DFT results

Task: estimate the PBEsol+SOC result for CaV2Ga4 in I4/mmm.
Answer: N(E) within ~0.2 eV of E_F 0.710 states/eV per atom

Q: What does DFT-LDA give for TlAgS in P3m1, No. 156 (lattice parameters set to KTlS values) (remark: doubtful: the gap is so narrow that the bands may be crossed or inverted)?
A: The calculated band gap is 0.08 eV.